Si₂BAs [#160] by r2SCAN => net spin moment 0.00 μB per atom
AlGeTe₃ [#162] by r²SCAN+D4 => net spin moment 0.00 μB per atom
Mg3Nb2O8 [C2/c] by r²SCAN+U => net spin moment 0.00 μB per atom
Ca-Pd-Cu compound CaPdCu [#74] by r2SCAN => net spin moment 0.00 μB per atom
Hf4GaN2 [P63/mmc] by r2SCAN (remark: the magnetic order is undecided) => net spin moment 0.07 μB per atom
orthorhombic PdSe₂ by r2SCAN => net spin moment 0.00 μB per atom
YSbS₃ [#11] by r²SCAN+D4 => net spin moment 0.00 μB per atom
HfP [Fm-3m] by r2SCAN => net spin moment 0.00 μB per atom
potassium neodymium niobium oxide KNd₂NbO₆ [#12] by r2SCAN (remark: 4f moments left out) => net spin moment 0.00 μB per atom
strontium zirconium nitride SrZrN₂ [#129] by r²SCAN+rVV10 => net spin moment 0.00 μB per atom
Pt3Cd2 [R32] by r2SCAN => net spin moment 0.00 μB per atom
cubic KY₃F₁₀ by r²SCAN0 => net spin moment 0.00 μB per atom
Ra3Ir2O9 [R-3c] by r2SCAN => net spin moment 0.00 μB per atom
ZnBeSe2 [I-42d] by HSE06 => net spin moment 0.00 μB per atom
YNi5 [P6/mmm] by r2SCAN => net spin moment 0.32 μB per atom
CsCdP [P4/nmm] by HSE06 => net spin moment 0.00 μB per atom
SnSi₃O₈ [#154] by r2SCAN => net spin moment 0.00 μB per atom
mercury chloride HgCl₂ [#62] by rev-vdW-DF2 => net spin moment 0.00 μB per atom
A15 V3Ge [Pm-3n] by r2SCAN (remark: the magnetic order is undecided) => net spin moment 0.12 μB per atom
nickel rhodium oxide NiRh₃O₆ [#10] by r2SCAN => net spin moment 0.15 μB per atom
Hg₂GeSiAs₄ [#82] by PBEsol => net spin moment 0.00 μB per atom
Ba2YAg5Se6 [C2/m] by r2SCAN => net spin moment 0.00 μB per atom
scandium zirconium silicide Sc₃Zr₂Si₃ [#193] by r2SCAN => net spin moment 0.00 μB per atom
GeSb₄Se₇ [#164] by r²SCAN+rVV10 => net spin moment 0.00 μB per atom